According to PBEsol, orthorhombic BaO₃ (space group No. 41) has a calculated band gap of 2.40 eV.
At the PBEsol level, orthorhombic HfVZrCrN₄ (space group No. 25) shows a calculated band gap of 0.00 eV.
At the GAM level, hexagonal ZrOsAs(101̄0) (space group No. 189) (d_slab = 22.7 Å) shows a calculated band gap of 0.00 eV. In the lab, bulk ZrOsAs (C22 (Fe2P type), P-62m) shows a band gap of 0 eV (a metal, no gap).
According to HSE06, a (100) film of Mg6AuGa (about 7 Å thick ({110} on the underlying tetragonal axes), with Cd for the outermost Mg) has a calculated band gap of 0.00 eV.
At the HSE06 level, orthorhombic K₂AgVSe₄ (space group No. 70) shows a calculated band gap of 1.95 eV.
At the r²SCAN level, monoclinic Co₂Ag₂Cu₃ (space group No. 12) shows a calculated band gap of 0.00 eV.
According to HISS, monoclinic Be₂Zn₃SSe₄ (space group No. 8) has a calculated band gap of 3.72 eV.
At the PBEsol level, orthorhombic Zr₄P₃O (space group No. 65) shows a calculated band gap of 0.00 eV.
According to HSE06, monoclinic Ba₃Au₄Cu₂(110) (space group No. 12) (d_slab = 8.5 Å) has a calculated band gap of 0.00 eV.
At the HSE06 level, a film with its surfaces parallel to the (110) planes of yttrium disilicide (YSi₂) (~8 Å thick, outermost Y replaced by Sc) shows a calculated band gap of 0.00 eV.
At the HSE06 level, monoclinic Ti₆C₃N₂(110) (space group No. 12) (d_slab = 8.7 Å) shows a calculated band gap of 0.00 eV.
According to HSE06, monoclinic Sc₂Ga₃AlN₆(100) (space group No. 12) (d_slab = 9.1 Å) has a calculated band gap of 2.29 eV.
According to r²SCAN+rVV10, monoclinic Ta₂SnO₆(110) (space group No. 12) (d_slab = 7.1 Å) (remark: doubtful: the cells may differ in a second way, such as a distortion that only some of them made, so their differences needn't come from the stated change) has a calculated band gap of 3.15 eV.
At the HSE06 level, orthorhombic Mg₆Ga₅Al(001) (space group No. 71) (d_slab = 19.2 Å) shows a calculated band gap of 0.00 eV.
At the HSE06 level, tetragonal TaW₄Mo₄(100) (space group No. 139) (d_slab = 9.5 Å) shows a calculated band gap of 0.00 eV.
At the HISS+SOC level, monoclinic ordered YSc₀.₅Ga₀.₅N₂(010) (space group No. 12) (d_slab = 6.5 Å) shows a calculated band gap of 2.39 eV.
According to optB86b-vdW, tetragonal Sc₅GeS₄ (space group No. 87) has a calculated band gap of 0.00 eV.
According to AM05, tetragonal Ta₆AuSb (space group No. 115) has a calculated band gap of 0.00 eV.
At the PBEsol level, monoclinic ordered Ba₂AuS₂Br₀.₅Cl₀.₅ (space group No. 10) (remark: doubtful: the cells may differ in a second way, such as a distortion that only some of them made, so their differences needn't come from the stated change) shows a calculated band gap of 2.12 eV.
At the rMS-RPBEl level, monoclinic gold (Au) (space group No. 12) shows a calculated band gap of 0.00 eV. When Au (phase not stated) is measured, the band gap is 0 eV (a metal, no gap).
At the HSEsol level, tetragonal Y₄TaN₅(110) (space group No. 79) (d_slab = 15.8 Å) shows a calculated band gap of 0.00 eV.
According to LDA, monoclinic NbW₄Mo(100) (space group No. 12) (d_slab = 15.5 Å) has a calculated band gap of 0.00 eV.
At the HSE06 level, monoclinic Ba₂ZnAsBi (space group No. 11) shows a calculated band gap of 0.82 eV.
According to HSE12, Sc4Hf5ZrCo4 (space group P1) has a calculated band gap of 0.00 eV.